Computed values

* gallium zinc oxide (amorphous, 1 Ga per 1 Zn), Zn atom (bonded to 4 O; 3.84 Å from the defect) at an O vacancy holding one H (charge -1; as H on metal; the missing O was bonded to 2 Ga and 1 Zn; nearest metals Ga at 1.4 Å, Ga at 2.0 Å, Zn at 2.0 Å, Ga at 3.3 Å and Ga at 3.5 Å): r²SCAN (remark: such values missed their lab check; a learned potential made the glass; metals trap two of the electrons; includes a lasting rearrangement of the glass) zinc-67 quadrupolar coupling C_Q 27.4 MHz, electric field gradient asymmetry parameter 0.21
* amorphous Ga-Zn oxide (Ga:Zn = 2:1), Zn atom (bonded to 4 O at 1.84 to 2.09 Å), defect-free, quenched sample 6: LAK on r²SCAN geometries (remark: such values missed their lab check; a learned potential made the glass; the sign means little, as η is near 1) zinc-67 quadrupolar coupling C_Q 29.0 MHz
* gallium zinc oxide (amorphous, 1 Ga per 5 Zn), Zn atom (bonded to 4 O; 2.87 Å from the defect) at an O vacancy holding two H (charge 0; as two H on metals; the missing O was bonded to 4 Zn; nearest metals Zn at 1.6 Å, Zn at 2.1 Å, Zn at 2.1 Å, Zn at 2.7 Å and Zn at 3.5 Å): LAK on r²SCAN geometries (remark: such values missed their lab check; a learned potential made the glass; includes a lasting rearrangement of the glass) zinc-67 quadrupolar coupling C_Q 17.5 MHz
* amorphous In-Zn oxide (In:Zn = 1:5), Zn atom (bonded to 4 O; 2.40 Å from the defect) at interstitial H (charge +1; as a hydroxyl; nearest metals Zn at 2.3 Å, Zn at 2.4 Å, Zn at 2.6 Å, Zn at 2.7 Å and Zn at 2.8 Å): LAK on r²SCAN geometries (remark: such values missed their lab check; a learned potential made the glass; includes a lasting rearrangement of the glass) zinc-67 quadrupolar coupling C_Q -20.1 MHz
* amorphous In-Zn oxide (In:Zn = 1:2), Zn atom (bonded to 4 O at 1.90 to 2.12 Å), defect-free, quenched sample 7: r²SCAN with semicore states (remark: such values missed their lab check; a learned potential made the glass) zinc-67 quadrupolar coupling C_Q 26.3 MHz
* gallium zinc oxide (amorphous, 1 Ga per 2 Zn), Zn atom (bonded to 4 O at 1.94 to 2.02 Å) (the higher in coupling of 2 such), defect-free, melt-quenched sample 7: r²SCAN with semicore states (remark: such values missed their lab check; a learned potential made the glass) zinc-67 quadrupolar coupling C_Q 27.1 MHz
* amorphous In-Zn oxide (In:Zn = 1:3), Zn atom (bonded to 5 O; 3.14 Å from the defect) at an O vacancy holding two H (charge 0; as two H on metals; the missing O was bonded to 1 In and 3 Zn; nearest metals In at 2.0 Å, Zn at 2.1 Å, Zn at 2.1 Å, Zn at 2.3 Å and In at 3.3 Å): HSE06 on r²SCAN geometries (remark: such values missed their lab check; a learned potential made the glass; the sign means little, as η is near 1) zinc-67 quadrupolar coupling C_Q -11.8 MHz
* amorphous oxide with a metal composition of In:Ga:Zn = 1:3:6, Zn atom (bonded to 5 O; 3.84 Å from the defect) at an O vacancy with one H 2.3 Å away (charge -1; as H on metal; the missing O was bonded to 1 Ga and 3 Zn; the metals nearest to the vacant site are Ga at 1.5 Å, Zn at 1.7 Å, Zn at 1.7 Å, Zn at 2.6 Å and In at 3.4 Å): HSE06 on r²SCAN geometries (remark: such values missed their lab check; a learned potential made the glass; metals trap two of the electrons, and in HSE06 such forms are almost never as stable as charge +1) zinc-67 quadrupolar coupling C_Q -7.4 MHz
* indium zinc oxide (amorphous, 1 In per 1 Zn), Zn atom (bonded to 4 O; 2.74 Å from the defect) at an O vacancy (charge +2; the missing O was bonded to 2 In and 2 Zn; nearest metals Zn at 2.4 Å, In at 2.5 Å, Zn at 2.7 Å, In at 2.8 Å and Zn at 2.9 Å): r²SCAN (remark: such values missed their lab check; a learned potential made the glass) zinc-67 quadrupolar coupling C_Q 28.3 MHz, electric field gradient asymmetry parameter 0.70
* amorphous oxide with a metal composition of In:Ga:Zn = 1:1:4, Zn atom (bonded to 4 O; 3.47 Å from the defect) (the lower in coupling of 2 such) at an O vacancy (charge 0; the missing O was bonded to 2 Ga and 2 Zn; nearest metals Ga at 1.5 Å, Ga at 1.6 Å, Zn at 2.5 Å, Zn at 2.8 Å and Zn at 3.3 Å): LAK on r²SCAN geometries (remark: such values missed their lab check; a learned potential made the glass; includes a lasting rearrangement of the glass) zinc-67 quadrupolar coupling C_Q -8.0 MHz